Relaxed structures from a DFT study of Mg on Si's site at the C core of the Lomer edge dislocation in SiC (F-43m)

They can include metastable forms and reference structures, such as a clean host or a free molecule. Learned potentials proposed many of the starting structures, and made any amorphous part.

The defect in the dipole's cell (C280MgSi279), relaxed in r2SCAN:
560
Lattice="15.3561 -15.482 -1.5404 15.3562 15.482 1.5401 0 0 12.3218" pbc="T T T"
Si 15.33 -13.819 0
C 16.983 -12.724 0
C 13.96 -12.645 0
Si 15.751 -9.393 0
Si 18.829 -9.444 0
Si 12.747 -9.312 0
Si 9.734 -9.203 0
C 20.433 -8.356 0
C 14.285 -8.255 0
C 17.318 -8.303 0
C 8.189 -8.19 0
C 11.276 -8.201 0
Si 6.648 -5.16 0
Si 9.726 -5.16 0
Si 12.735 -5.07 0
Si 15.731 -4.988 0
Si 18.817 -4.954 -0.001
Si 21.963 -4.889 -0.001
Si 25.122 -4.889 0
C 8.187 -4.175 0
C 5.176 -4.057 0
C 11.197 -4.056 0
C 14.165 -3.905 0
C 17.215 -3.861 0
C 20.336 -3.799 -0.001
C 26.749 -3.801 0
C 23.54 -3.704 -0.001
Si 7.036 -1.039 0
Si 9.336 -1.038 0
Si 4.173 -0.678 0
Si 12.197 -0.677 0
Si 1.118 -0.583 0
Si 15.248 -0.584 0
Si 18.348 -0.519 0
Si 28.714 -0.509 0.005
Si 21.511 -0.389 0.004
Si 25.515 -0.414 -0.018
C 15.059 -14.907 1.54
Si 14.078 -11.552 1.539
Si 17.125 -11.631 1.54
C 18.763 -10.561 1.541
C 15.673 -10.484 1.542
Si 8.188 -7.18 1.54
Si 11.275 -7.184 1.541
Si 14.29 -7.192 1.542
Si 17.325 -7.194 1.541
Si 20.434 -7.209 1.54
Si 23.543 -7.214 1.54
C 6.64 -6.173 1.541
C 9.735 -6.173 1.541
C 12.78 -6.114 1.541
C 15.791 -6.078 1.541
C 18.867 -6.078 1.541
C 21.988 -6.042 1.54
Si 8.186 -3.173 1.54
Si 5.248 -3.015 1.54
Si 11.123 -3.015 1.54
Si 14.039 -2.821 1.54
Si 17.092 -2.761 1.54
Si 20.244 -2.681 1.54
Si 26.833 -2.68 1.54
Si 23.534 -2.556 1.54
C 6.77 -2.047 1.54
C 9.602 -2.047 1.54
C 3.926 -1.758 1.54
C 12.445 -1.757 1.54
C 15.463 -1.67 1.54
C 18.555 -1.615 1.54
C 28.517 -1.613 1.54
C 21.756 -1.496 1.54
C 25.299 -1.504 1.54
Si 6.234 1.434 1.54
Si 10.141 1.435 1.54
Si 3.053 1.597 1.54
Si 13.329 1.597 1.54
Si 16.42 1.661 1.54
Si 19.445 1.752 1.54
Si 27.661 1.813 1.541
Mg 24.965 1.953 1.54
Si 22.307 2.141 1.539
C 8.19 2.406 1.54
C 4.784 2.654 1.54
C 11.597 2.653 1.54
C 14.765 2.755 1.54
C 17.82 2.826 1.54
C 20.709 3.035 1.54
C 26.538 3.174 1.541
C 23.535 3.362 1.54
Si 6.623 5.941 1.54
Si 9.754 5.94 1.54
Si 12.906 6.035 1.541
Si 15.987 6.083 1.54
Si 18.996 6.166 1.54
Si 22.006 6.275 1.54
C 8.188 7.106 1.54
C 11.301 7.124 1.54
C 14.42 7.173 1.541
C 17.455 7.218 1.54
C 20.461 7.277 1.54
Si 18.995 10.412 1.54
Si 12.913 10.526 1.541
Si 15.999 10.493 1.541
C 14.513 11.621 1.541
C 17.564 11.576 1.54
C 12.701 -10.341 1.561
Si 15.305 -13.819 3.078
C 13.908 -12.651 3.078
C 16.964 -12.725 3.08
Si 15.749 -9.393 3.082
Si 18.827 -9.444 3.081
Si 12.748 -9.303 3.087
Si 9.732 -9.197 3.078
C 20.432 -8.357 3.081
C 14.286 -8.251 3.088
C 17.316 -8.303 3.082
C 8.187 -8.186 3.084
C 11.274 -8.197 3.086
Si 6.648 -5.159 3.08
Si 9.726 -5.159 3.08
Si 12.735 -5.069 3.081
Si 15.731 -4.988 3.082
Si 18.817 -4.954 3.082
Si 21.963 -4.889 3.082
Si 25.121 -4.889 3.081
C 8.187 -4.174 3.08
C 5.176 -4.056 3.081
C 11.197 -4.056 3.081
C 14.165 -3.904 3.081
C 17.215 -3.86 3.081
C 20.336 -3.799 3.082
C 26.749 -3.802 3.081
C 23.54 -3.704 3.082
Si 7.036 -1.039 3.08
Si 9.336 -1.038 3.08
Si 4.173 -0.678 3.081
Si 12.197 -0.677 3.08
Si 1.117 -0.583 3.081
Si 15.248 -0.583 3.08
Si 18.348 -0.519 3.08
Si 28.714 -0.509 3.076
Si 21.511 -0.388 3.076
Si 25.516 -0.413 3.099
C 5.894 0.376 3.08
C 10.478 0.377 3.08
C 2.795 0.514 3.08
C 13.577 0.514 3.08
C 16.664 0.574 3.081
C 19.758 0.665 3.08
C 27.297 0.679 3.074
C 22.75 0.994 3.123
Si 8.188 3.574 3.081
Si 4.907 3.76 3.081
Si 11.47 3.758 3.081
Si 14.611 3.848 3.08
Si 17.662 3.916 3.079
Si 20.619 4.111 3.076
Si 26.501 4.127 3.058
Si 23.558 4.292 3.05
C 6.598 4.78 3.081
C 9.78 4.779 3.081
C 12.974 4.918 3.081
C 16.07 4.99 3.08
C 19.056 5.108 3.079
C 22.017 5.281 3.09
C 25.082 5.287 3.087
Si 11.298 8.272 3.081
Si 14.408 8.285 3.081
Si 17.445 8.287 3.08
Si 20.459 8.298 3.08
C 9.743 9.439 3.081
C 12.865 9.401 3.081
C 15.943 9.399 3.081
C 18.952 9.366 3.08
Si 14.63 12.725 3.081
Si 17.687 12.661 3.08
C 16.261 13.811 3.081
C 24.228 0.889 3.284
C 15.059 -14.907 4.62
Si 14.068 -11.563 4.619
Si 17.118 -11.633 4.62
C 18.757 -10.563 4.621
C 15.661 -10.489 4.62
C 12.676 -10.369 4.622
Si 8.187 -7.176 4.621
Si 11.273 -7.179 4.622
Si 14.29 -7.188 4.624
Si 17.324 -7.193 4.622
Si 20.433 -7.209 4.621
Si 23.543 -7.215 4.621
C 6.639 -6.171 4.622
C 9.734 -6.17 4.622
C 12.779 -6.112 4.623
C 15.791 -6.077 4.624
C 18.867 -6.078 4.622
C 21.987 -6.042 4.622
Si 8.186 -3.172 4.62
Si 5.248 -3.014 4.621
Si 11.124 -3.014 4.62
Si 14.04 -2.82 4.621
Si 17.095 -2.76 4.621
Si 20.251 -2.677 4.623
Si 26.842 -2.688 4.628
Si 23.543 -2.555 4.625
C 6.769 -2.047 4.621
C 9.602 -2.046 4.621
C 3.926 -1.758 4.621
C 12.445 -1.756 4.621
C 15.465 -1.669 4.621
C 18.559 -1.613 4.621
C 28.523 -1.613 4.619
C 21.766 -1.492 4.623
C 25.326 -1.521 4.641
Si 6.23 1.433 4.621
Si 10.141 1.434 4.621
Si 3.042 1.597 4.62
Si 13.329 1.596 4.621
Si 16.418 1.661 4.62
Si 19.437 1.756 4.619
Si 27.636 1.762 4.615
Si 22.247 2.113 4.625
Si 24.826 2.109 4.614
C 8.188 2.407 4.621
C 4.776 2.654 4.621
C 11.597 2.653 4.621
C 14.765 2.755 4.621
C 17.817 2.827 4.62
C 20.694 3.052 4.619
C 26.381 3.056 4.613
C 23.537 3.333 4.615
Si 6.622 5.941 4.621
Si 9.754 5.94 4.621
Si 12.905 6.035 4.621
Si 15.986 6.083 4.62
Si 18.995 6.166 4.619
Si 22.002 6.284 4.62
C 8.188 7.106 4.621
C 11.3 7.124 4.621
C 14.419 7.173 4.621
C 17.455 7.218 4.62
C 20.458 7.281 4.623
Si 18.995 10.412 4.62
Si 12.913 10.526 4.621
Si 15.998 10.493 4.62
C 14.513 11.621 4.62
C 17.564 11.577 4.621
Si 15.306 -13.821 6.161
C 13.909 -12.653 6.161
C 16.963 -12.726 6.161
Si 15.743 -9.397 6.161
Si 18.824 -9.446 6.161
Si 12.736 -9.315 6.161
Si 9.729 -9.2 6.161
C 20.43 -8.358 6.161
C 14.276 -8.261 6.161
C 17.312 -8.306 6.161
C 8.186 -8.189 6.161
C 11.27 -8.201 6.161
Si 6.647 -5.157 6.161
Si 9.725 -5.156 6.161
Si 12.735 -5.066 6.161
Si 15.733 -4.985 6.161
Si 18.819 -4.953 6.162
Si 21.965 -4.889 6.162
Si 25.123 -4.891 6.163
C 8.186 -4.172 6.161
C 5.176 -4.055 6.161
C 11.197 -4.053 6.161
C 14.166 -3.902 6.161
C 17.217 -3.858 6.161
C 20.339 -3.797 6.163
C 26.753 -3.807 6.166
C 23.542 -3.705 6.164
Si 7.036 -1.038 6.161
Si 9.336 -1.038 6.161
Si 4.172 -0.677 6.161
Si 12.198 -0.677 6.161
Si 1.119 -0.582 6.161
Si 15.251 -0.583 6.161
Si 18.355 -0.517 6.161
Si 28.726 -0.516 6.16
Si 21.544 -0.373 6.158
Si 25.538 -0.377 6.161
C 5.893 0.376 6.161
C 10.479 0.377 6.161
C 2.793 0.514 6.161
C 13.578 0.515 6.161
C 16.667 0.575 6.161
C 19.765 0.671 6.16
C 27.314 0.671 6.16
C 24.33 1.045 6.173
C 22.742 1.052 6.165
Si 8.187 3.574 6.161
Si 4.904 3.759 6.161
Si 11.469 3.758 6.161
Si 14.61 3.848 6.161
Si 17.659 3.917 6.16
Si 20.607 4.109 6.161
Si 26.477 4.108 6.155
Si 23.543 4.301 6.156
C 6.595 4.779 6.161
C 9.779 4.779 6.161
C 12.973 4.918 6.161
C 16.069 4.99 6.161
C 19.052 5.11 6.161
C 22.011 5.275 6.161
C 25.073 5.277 6.161
Si 11.298 8.272 6.161
Si 14.408 8.285 6.161
Si 17.444 8.287 6.161
Si 20.457 8.301 6.161
C 9.743 9.439 6.162
C 12.865 9.401 6.161
C 15.942 9.399 6.161
C 18.951 9.367 6.162
Si 14.633 12.724 6.16
Si 17.687 12.661 6.161
C 16.263 13.811 6.161
C 15.059 -14.907 7.702
Si 14.067 -11.563 7.703
Si 17.118 -11.633 7.702
C 18.757 -10.563 7.701
C 15.661 -10.49 7.702
C 12.676 -10.369 7.701
Si 8.187 -7.176 7.701
Si 11.273 -7.179 7.7
Si 14.29 -7.189 7.698
Si 17.324 -7.194 7.7
Si 20.433 -7.21 7.701
Si 23.543 -7.216 7.701
C 6.639 -6.171 7.7
C 9.734 -6.17 7.7
C 12.78 -6.112 7.699
C 15.791 -6.077 7.699
C 18.867 -6.078 7.701
C 21.988 -6.043 7.701
Si 8.186 -3.172 7.702
Si 5.248 -3.014 7.702
Si 11.124 -3.014 7.702
Si 14.041 -2.82 7.701
Si 17.097 -2.759 7.701
Si 20.254 -2.672 7.701
Si 26.835 -2.677 7.701
Si 23.544 -2.548 7.701
C 6.769 -2.046 7.701
C 9.603 -2.046 7.702
C 3.926 -1.758 7.701
C 12.446 -1.756 7.701
C 15.466 -1.669 7.701
C 18.561 -1.612 7.701
C 28.524 -1.614 7.701
C 21.771 -1.484 7.701
C 25.315 -1.49 7.701
Si 6.229 1.434 7.701
Si 10.141 1.434 7.701
Si 3.041 1.597 7.701
Si 13.329 1.596 7.701
Si 16.419 1.661 7.701
Si 19.438 1.757 7.701
Si 27.642 1.758 7.701
Si 22.253 2.102 7.701
Si 24.832 2.107 7.701
C 8.188 2.407 7.701
C 4.775 2.654 7.701
C 11.597 2.654 7.701
C 14.765 2.755 7.701
C 17.818 2.828 7.701
C 20.698 3.05 7.701
C 26.385 3.054 7.701
C 23.541 3.333 7.701
Si 6.62 5.94 7.701
Si 9.753 5.94 7.701
Si 12.905 6.035 7.701
Si 15.986 6.083 7.701
Si 18.993 6.167 7.701
Si 22.002 6.282 7.701
C 8.187 7.105 7.701
C 11.3 7.123 7.701
C 14.419 7.173 7.701
C 17.454 7.218 7.701
C 20.459 7.279 7.701
Si 18.994 10.414 7.701
Si 12.915 10.523 7.704
Si 15.999 10.493 7.701
C 14.514 11.62 7.701
C 17.564 11.577 7.701
Si 15.305 -13.819 9.244
C 13.908 -12.651 9.244
C 16.964 -12.725 9.242
Si 15.749 -9.393 9.241
Si 18.827 -9.445 9.241
Si 12.748 -9.303 9.236
Si 9.732 -9.197 9.244
C 20.432 -8.357 9.241
C 14.286 -8.251 9.234
C 17.316 -8.304 9.24
C 8.188 -8.186 9.238
C 11.274 -8.197 9.236
Si 6.648 -5.159 9.242
Si 9.726 -5.159 9.242
Si 12.735 -5.069 9.241
Si 15.732 -4.987 9.241
Si 18.819 -4.953 9.24
Si 21.965 -4.889 9.24
Si 25.123 -4.891 9.24
C 8.187 -4.174 9.241
C 5.176 -4.056 9.241
C 11.197 -4.056 9.241
C 14.165 -3.904 9.241
C 17.216 -3.86 9.241
C 20.338 -3.797 9.239
C 26.753 -3.807 9.237
C 23.542 -3.705 9.239
Si 7.036 -1.038 9.242
Si 9.336 -1.038 9.242
Si 4.173 -0.677 9.242
Si 12.198 -0.677 9.242
Si 1.119 -0.582 9.242
Si 15.251 -0.583 9.242
Si 18.355 -0.517 9.242
Si 28.726 -0.516 9.243
Si 21.544 -0.373 9.244
Si 25.538 -0.377 9.241
C 5.893 0.376 9.242
C 10.479 0.377 9.242
C 2.793 0.514 9.242
C 13.578 0.515 9.242
C 16.667 0.575 9.242
C 19.765 0.671 9.242
C 27.314 0.671 9.242
C 24.33 1.045 9.229
C 22.742 1.052 9.236
Si 8.187 3.574 9.242
Si 4.904 3.759 9.242
Si 11.469 3.758 9.242
Si 14.61 3.848 9.242
Si 17.659 3.917 9.242
Si 20.607 4.109 9.242
Si 26.476 4.108 9.248
Si 23.543 4.301 9.246
C 6.595 4.779 9.242
C 9.779 4.779 9.242
C 12.973 4.918 9.242
C 16.069 4.99 9.242
C 19.052 5.11 9.241
C 22.011 5.275 9.241
C 25.073 5.277 9.242
Si 11.299 8.27 9.242
Si 14.41 8.283 9.242
Si 17.444 8.287 9.242
Si 20.457 8.301 9.241
C 9.744 9.437 9.241
C 12.868 9.397 9.242
C 15.943 9.399 9.242
C 18.951 9.367 9.241
Si 14.633 12.723 9.242
Si 17.687 12.662 9.242
C 16.262 13.812 9.242
C 15.059 -14.907 10.783
Si 14.078 -11.552 10.783
Si 17.125 -11.631 10.782
C 18.763 -10.561 10.781
C 15.673 -10.484 10.78
C 12.701 -10.341 10.762
Si 8.188 -7.18 10.782
Si 11.275 -7.184 10.781
Si 14.291 -7.192 10.78
Si 17.325 -7.194 10.781
Si 20.434 -7.209 10.781
Si 23.544 -7.215 10.781
C 6.64 -6.173 10.781
C 9.735 -6.173 10.781
C 12.78 -6.114 10.781
C 15.791 -6.079 10.781
C 18.868 -6.078 10.781
C 21.988 -6.042 10.781
Si 8.187 -3.173 10.782
Si 5.249 -3.015 10.782
Si 11.124 -3.015 10.782
Si 14.04 -2.821 10.782
Si 17.094 -2.76 10.781
Si 20.25 -2.677 10.779
Si 26.842 -2.688 10.775
Si 23.543 -2.556 10.777
C 6.77 -2.047 10.782
C 9.603 -2.047 10.782
C 3.927 -1.758 10.782
C 12.445 -1.757 10.782
C 15.465 -1.67 10.782
C 18.558 -1.614 10.781
C 28.523 -1.613 10.783
C 21.765 -1.492 10.779
C 25.326 -1.521 10.762
Si 6.23 1.433 10.782
Si 10.141 1.434 10.782
Si 3.042 1.597 10.782
Si 13.328 1.596 10.782
Si 16.418 1.661 10.782
Si 19.436 1.756 10.783
Si 27.636 1.762 10.787
Si 22.246 2.113 10.776
Si 24.825 2.109 10.789
C 8.188 2.407 10.782
C 4.776 2.654 10.782
C 11.597 2.654 10.782
C 14.765 2.755 10.782
C 17.817 2.827 10.782
C 20.693 3.052 10.783
C 26.381 3.056 10.79
C 23.537 3.333 10.787
Si 6.622 5.94 10.782
Si 9.754 5.94 10.782
Si 12.906 6.035 10.782
Si 15.987 6.082 10.783
Si 18.996 6.166 10.783
Si 22.003 6.284 10.782
C 8.188 7.105 10.782
C 11.301 7.123 10.782
C 14.42 7.173 10.782
C 17.455 7.217 10.782
C 20.458 7.281 10.779
Si 18.995 10.412 10.782
Si 12.915 10.523 10.78
Si 15.999 10.493 10.782
C 14.514 11.62 10.782
C 17.565 11.576 10.782
C 24.227 0.889 12.119
C 5.894 0.376 12.322
C 10.478 0.377 12.322
C 2.795 0.514 12.322
C 13.577 0.514 12.322
C 16.664 0.574 12.322
C 19.758 0.665 12.323
C 27.297 0.679 12.328
C 22.749 0.994 12.278
Si 8.188 3.574 12.322
Si 4.907 3.759 12.322
Si 11.47 3.758 12.322
Si 14.611 3.848 12.322
Si 17.662 3.916 12.324
Si 20.619 4.111 12.327
Si 26.501 4.127 12.345
C 6.598 4.78 12.322
C 9.78 4.779 12.322
C 12.974 4.918 12.322
C 16.07 4.99 12.322
C 19.056 5.108 12.323
C 22.017 5.281 12.312
C 25.082 5.287 12.316
Si 11.298 8.272 12.322
Si 14.409 8.285 12.322
Si 17.445 8.287 12.322
Si 20.459 8.298 12.322
C 9.743 9.439 12.322
C 12.866 9.401 12.322
C 15.943 9.399 12.322
C 18.952 9.366 12.322
Si 14.633 12.724 12.323
Si 17.688 12.661 12.322
C 16.263 13.811 12.322
Si 23.559 4.291 12.352
